Neutral In_i in CsK2InCl6 (R3, no. 146) (calculated in a cell of 40 atoms) was studied in HSE06, where its largest atomic shift in the host crystal equals 4.374 angstrom.

Within r2SCAN, neutral Cu_i in NaRa2O6At (Fm-3m, no. 225) (calculated in a cell of 30 atoms) is found to have a largest atomic shift in the host crystal of 0.428 angstrom.

A neutral O interstitial in MgCdSTe (I212121) (32-atom cell) was studied in r2SCAN, where its largest atomic shift in the host crystal equals 0.670 angstrom.

Neutral Li_i in infinite-layer CaCuO2 (calculated in a cell of 32 atoms) was studied in r2SCAN, where its largest atomic shift in the host crystal equals 0.450 angstrom.

A neutral Br vacancy in CsSrBr3 (R-3) (30-atom cell) was studied in r2SCAN, where its largest atomic shift in the host crystal equals 0.266 angstrom.

Within r2SCAN, neutral Vac_N (site 5 of 8) in ordered In0.375Al0.625N (Cm, no. 8) (calculated in a cell of 48 atoms) is found to have a largest atomic shift in the host crystal of 0.194 angstrom.

Neutral N_i in La3Si2N3O4 (I-4m2, no. 119) (calculated in a cell of 60 atoms) was studied in r2SCAN, where its largest atomic shift in the host crystal equals 0.753 angstrom.

A neutral In interstitial in Ti3Au2In (P4/mmm) (24-atom cell) was studied in r2SCAN, where its largest atomic shift in the host crystal equals 2.636 angstrom.

Within r2SCAN, a neutral H interstitial in YWO4 (C2/c) (24-atom cell) is found to have a largest atomic shift in the host crystal of 0.464 angstrom.

Within r2SCAN, neutral He_i in Ca2AuGa (Fm-3m, no. 225) (calculated in a cell of 32 atoms) is found to have a largest atomic shift in the host crystal of 0.493 angstrom.

Within r2SCAN, neutral Se_i in NaTi5Se8 (C2/m, no. 12) (calculated in a cell of 28 atoms) is found to have a largest atomic shift in the host crystal of 0.833 angstrom.

Within r2SCAN, neutral O_i in In6PAs5 (R3, no. 146) (calculated in a cell of 24 atoms) is found to have a largest atomic shift in the host crystal of 0.648 angstrom.

Within r2SCAN, neutral Vac_Hg (site 2 of 3) in CrHg5O6 (C2/c, no. 15) (calculated in a cell of 24 atoms) is found to have a largest atomic shift in the host crystal of 1.020 angstrom.

Within PBEsol, neutral O_i in ScPtIn2 (C2/m, no. 12) (calculated in a cell of 32 atoms) is found to have a largest atomic shift in the host crystal of 0.627 angstrom.

Within r2SCAN+D3(BJ), neutral H_i in LuSBr (Pmmn, no. 59) (calculated in a cell of 24 atoms) is found to have a largest atomic shift in the host crystal of 0.227 angstrom.

Neutral Vac_N in ZrNbNO3 (P2_1, no. 4) (calculated in a cell of 24 atoms) was studied in HSE06, where its largest atomic shift in the host crystal equals 0.104 angstrom.

A neutral H interstitial in Hf5ZrC6 (P-3m1) (36-atom cell) was studied in r2SCAN, where its largest atomic shift in the host crystal equals 0.103 angstrom.

Within r2SCAN, neutral Sn_i in SrMnSn (P4/nmm, no. 129) (calculated in a cell of 24 atoms) is found to have a largest atomic shift in the host crystal of 1.119 angstrom.

Within r2SCAN+D3(BJ), neutral Se_i in WSSe (Pmma, no. 51) (calculated in a cell of 24 atoms) (remark: doubtful: the cells may differ in a second way, such as a distortion that only some of them made, so their differences needn't come from the stated change) is found to have a largest atomic shift in the host crystal of 0.989 angstrom.

A neutral B interstitial in Ti6NO (P-31c) (64-atom cell) was studied in r2SCAN, where its largest atomic shift in the host crystal equals 0.032 angstrom.

Within HSE06, neutral Se_i in LiH3Se2O6 (P1, no. 1) (calculated in a cell of 72 atoms) is found to have a largest atomic shift in the host crystal of 1.408 angstrom.

Neutral O_i in FePd9Sn2 (P4/mmm, no. 123) (calculated in a cell of 24 atoms) was studied in PBEsol, where its largest atomic shift in the host crystal equals 0.268 angstrom.

Neutral O_i in La2YPt2 (P4/mbm, no. 127) (calculated in a cell of 30 atoms) was studied in r2SCAN, where its largest atomic shift in the host crystal equals 0.142 angstrom.

Neutral C_i in YGa6Al (P4/mmm, no. 123) (calculated in a cell of 64 atoms) was studied in r2SCAN, where its largest atomic shift in the host crystal equals 0.436 angstrom.